DFT results

With r²SCAN, we obtain for a (001)-oriented surface of RhBa₂O₄ (I4/mmm, tetragonal) (terminated by O over Ba) a local moment on the rhodium atoms nearest the surface of 0.56 μ_B.
Calculations on a (100)-oriented surface of WCrYO₆ (Pna2₁, orthorhombic) (terminated by a half layer of O over a half layer of O, WO, Cr, O, Y, 2 O, 2 O, Y, O, Cr, WO, 2 O, 2 O and WO) with r2SCAN+U yield a local moment on the chromium atoms nearest the surface of 2.30 μ_B.
Calculations on a (010)-oriented surface of NaNpO₅C (Pmn2₁, orthorhombic) (terminated by NaO₂ over O) with r²SCAN yield a local moment on the neptunium atoms nearest the surface of 1.52 μ_B.
Calculations on a (110)-oriented surface of Mn₂Sr₂O₅ (Pbam, orthorhombic) (terminated by MnO over Sr) with r2SCAN+U yield a local moment on the manganese atoms nearest the surface of 3.18 μ_B.
With r²SCAN, we obtain for the (110) surface of Co2TiGa (Fm-3m) (ending in Co2TiGa over Co2TiGa) a local moment on the cobalt atoms nearest the surface of 1.38 μ_B.
With r²SCAN, we obtain for the (100) surface of EuRh2 (Fd-3m) (ending in half a plane of Eu over 2 Rh) a local moment on the europium atoms nearest the surface of 6.86 μ_B and a local moment on the rhodium atoms nearest the surface of 0.45 μ_B.
With r²SCAN, we obtain for a (101)-oriented surface of Fe₄CaRbAs₄ (P4/mmm, tetragonal) (terminated by As over As and Fe) a local moment on the iron atoms nearest the surface of 2.97 μ_B.
Calculations on a (100)-oriented surface of Ru₂CuO₆ (P4₂/mnm, tetragonal) (terminated by 3 O over CuRu₂) with r²SCAN yield a local moment on the copper atoms nearest the surface of 0.56 μ_B.
Calculations on a (101̄1)-oriented surface of YbRbS₂ (R3̄m, rhombohedral) (terminated by a half layer of Rb over S) with r2SCAN+rVV10 yield a local moment on the ytterbium atoms nearest the surface of 0.73 μ_B.
With r²SCAN, we obtain for a (101̄1)-oriented surface of IrY₆O₁₂ (R3̄, rhombohedral) (terminated by O over O and Y) a local moment on the iridium atoms nearest the surface of 1.14 μ_B.
With r2SCAN+U, we obtain for a (011)-oriented surface of TiNa₂Cl₄ (Pbam, orthorhombic) (terminated by NaCl over Cl) a local moment on the titanium atoms nearest the surface of 1.50 μ_B.
Calculations on a (110)-oriented surface of inverse spinel Fe₂MgO₄ (Imma, orthorhombic) (terminated by a half layer of Fe over MgFeO₄) with r2SCAN+U yield a local moment on the iron atoms nearest the surface of 3.21 μ_B.